Computed values

formula; space group; measured; functional; remark; bulk modulus K [GPa]
hexagonal Ga3Ir2Ti3; P-62m; -; MACE-MPA-0 (machine-learned potential); -; 134
cubic AgPtMo6; Pm-3; -; DFT-PBEsol; -; 268
Sc2ZnSi2; P4/mbm; -; DFT-PBEsol; -; 105
monoclinic TlPS2Se2; C2; -; PET-OMAD-S+D3(BJ) (machine-learned potential); -; 28
orthorhombic GeHfO4; Cmmm; GeHfO4 (I41/a): bulk modulus 242 GPa; DFT-PBEsol; -; 226
orthorhombic AlGaCa2; Cmcm; -; DFT-PBEsol; -; 44
tetragonal VZrHf2N4; P4mm; -; DFT-PBEsol; not the ground state; 261
tetragonal VHf3CN2; I4mm; -; DFT-PBEsol; -; 229
tetragonal Sr2Ge3Al5; P-4m2; -; PET-MAD-S 1.6 (machine-learned potential); -; 57
monoclinic Cu2RbCs3As2; Pm; -; PET-OMAD-S (machine-learned potential); -; 17
rhombohedral Cr2Mo6Sc3Zr; R3m; -; MACE-MPA-0 (machine-learned potential); -; 145
rhombohedral Ti6CN5; R32; -; DFT-PBEsol; -; 267
trigonal SrMg2SbBi; P3m1; -; DFT (LDA); -; 42
AuSbAs; P3m1; -; rev-vdW-DF2; -; 82
BeHg2Zn2Se5; I-4m2; -; DFT-PBEsol; -; 61
CsSrCO3F; P-6m2; -; DFT-PBEsol; -; 48
Ca3Sc2Os; P4/mmm; -; DFT-PBEsol; -; 43
monoclinic Zn2CdSTeSe; C2; -; PET-OMAD-S (machine-learned potential); -; 56
Ta2SiGe; Amm2; -; DFT-PBEsol; -; 189
LaNiGe; I41md; -; DFT-PBEsol; -; 98
WRe2S5Te; P3m1; -; rVV10; -; 52
BAl2P2Sb; P3m1; -; DFT-PBEsol; -; 89
fluorite-type SrCl2; Fm-3m; bulk modulus 36.81 GPa (fluorite, single crystal, 298 K, adiabatic, Hill average from single-crystal elastic constants, Brillouin scattering); DFT-r2SCAN; -; 38
trigonal HfCu2As2; P-3m1; -; MACE-MPA-0 (machine-learned potential); -; 105
HfZrAu2; Pmmm; -; HISS; -; 140
TiNbAl; P63/mmc; -; PET-MAD-S 1.6 (machine-learned potential); -; 134
tetragonal Al4Cu2Fe; I4/mmm; -; HSE03; -; 124
rhombohedral Sr2SSe; R-3m; -; DFT-r2SCAN; -; 48
tetragonal Cd4S2SeTe; I-42m; -; SevenNet-l3i5 (machine-learned potential); -; 47
trigonal K4Se3S; P3m1; -; DFT-PBEsol; -; 16
orthorhombic GaZnAsO; Pca21; -; SevenNet-l3i5 (machine-learned potential); -; 72
monoclinic NbAlO4; C2/c; -; PET-OMat-S (machine-learned potential); -; 207